Computed values

Task: estimate the SCAN result for neutral interstitial Sb (Sbᵢ) in MoBaSbO₆ [No. 149] (27-atom cell).
Answer: DOS within ~0.4 eV of EF 0.166 states/eV per atom

Q: What does HSE06 hybrid DFT give for a Fe atom occupying a Nb lattice site (Fe_Nb) in Nb₂C [No. 164] (1 in 18)?
A: The DOS within ~0.4 eV of EF is 0.297 states/eV per atom.

Q: What does r2SCAN-L give for SnTaSSe₃ [No. 156]?
A: The DOS within ~0.4 eV of EF is 0.332 states/eV per atom.

Task: estimate the DFT (PBEsol) result for CuSc₂Ge₂ [No. 12].
Answer: DOS within ~0.4 eV of EF 0.569 states/eV per atom

Task: estimate the r2SCAN+SOC result for an As atom occupying a Sb lattice site (As_Sb) in CuSc₄C₂Sb [No. 187] (1 in 4).
Answer: DOS within ~0.4 eV of EF 0.492 states/eV per atom

Task: estimate the HSE06 hybrid DFT result for AlIrTcTa [No. 216].
Answer: DOS within ~0.4 eV of EF 0.014 states/eV per atom

Task: estimate the r2SCAN+rVV10 result for CaYNi2As2 [P63/mmc].
Answer: DOS within ~0.4 eV of EF 0.501 states/eV per atom

Q: What does DFT (PBEsol) give for Ca substituting for Y in YMnNi4 [F-43m] (1 in 4)?
A: The DOS within ~0.4 eV of EF is 0.854 states/eV per atom, the spin polarization near the Fermi level is -34.33 %, the M_tot per cell is 22.32 Bohr magnetons and the max. atomic spin moment ms is 3.950 Bohr magnetons.

Task: estimate the HSE06 hybrid DFT result for Rh₂YB₂C [No. 69].
Answer: DOS within ~0.4 eV of EF 0.220 states/eV per atom

Q: What does DFT (PBEsol) give for GaZn₂Nb [No. 123]?
A: The DOS within ~0.4 eV of EF is 0.230 states/eV per atom.

Task: estimate the HSE06 hybrid DFT result for a Sb atom occupying a Bi lattice site (Sb_Bi) in BiSnTi₄N₂ [No. 187] (1 in 4).
Answer: DOS within ~0.4 eV of EF 0.417 states/eV per atom

Q: What does OFR2 give for neutral interstitial H (Hᵢ) in CeC₃O₆H₃ [No. 160] (26-atom cell)?
A: The DOS within ~0.4 eV of EF is 0.214 states/eV per atom, the spin polarization near the Fermi level is 90.29 %, the M_tot per cell is 1 Bohr magnetons and the max. atomic spin moment ms is 0.522 Bohr magnetons.

Task: estimate the HSE06 hybrid DFT result for a Ni atom occupying a Pd lattice site (Ni_Pd) (next to 2 Bi, 2 Mn and 8 Pd) in BiPd₆Mn [No. 123] (1 in 24).
Answer: DOS within ~0.4 eV of EF 0.362 states/eV per atom, spin polarization near the Fermi level -7.08 %, M_tot per cell 20.29 Bohr magnetons and max. atomic spin moment ms 4.503 Bohr magnetons

Q: What does optPBE-vdW give for Sn₇Ni₃ [No. 229] (remark: doubtful)?
A: The DOS within ~0.4 eV of EF is 0.504 states/eV per atom.

Task: estimate the AM05 result for a neutral Au vacancy in Mg3Au2Zn2 [Cmmm] (28-atom cell).
Answer: DOS within ~0.4 eV of EF 0.290 states/eV per atom

Task: estimate the HSE06 hybrid DFT result for a neutral Os vacancy (V_Os) in OsTiSr₂O₆ [No. 225] (40-atom cell) (remark: doubtful: the run may have ended in a false, metastable or unconverged electronic or spin state).
Answer: DOS within ~0.4 eV of EF 0.251 states/eV per atom

Task: estimate the r2SCAN meta-GGA result for PtCoRh₂La₆ [No. 146].
Answer: DOS within ~0.4 eV of EF 0.713 states/eV per atom

Task: estimate the r2SCAN meta-GGA result for PdAu2In4 [P-1].
Answer: DOS within ~0.4 eV of EF 0.312 states/eV per atom

Task: estimate the DFT (PBEsol) result for a neutral Pd vacancy (V_Pd) (next to 2 Ca and 10 Pd) in Pd₇Ca [No. 225] (32-atom cell).
Answer: DOS within ~0.4 eV of EF 1.131 states/eV per atom

Q: What does BLYP give for Ge7Si6C3 [R3m]?
A: The DOS within ~0.4 eV of EF is 0.131 states/eV per atom.

Q: What does HSE06 hybrid DFT give for ScPdP [P31m] (remark: doubtful: the average over energy may be far from the value at the Fermi level itself, and can even change the other way)?
A: The DOS within ~0.4 eV of EF is 0.117 states/eV per atom.

Task: estimate the HSE06 hybrid DFT result for AuSrSi [No. 187] (remark: doubtful).
Answer: DOS within ~0.4 eV of EF 0.425 states/eV per atom

Task: estimate the mBEEF result for a neutral Mo vacancy (V_Mo) (next to 6 C) in Mo₃NbC₂N₂ [No. 187] (32-atom cell).
Answer: DOS within ~0.4 eV of EF 0.344 states/eV per atom

Q: What does HSE06 hybrid DFT give for a neutral Zn-on-Cu antisite (next to 6 Cu, 5 La and 1 Zn) in La3Cu8Zn [P3m1] (36-atom cell)?
A: The DOS within ~0.4 eV of EF is 0.449 states/eV per atom.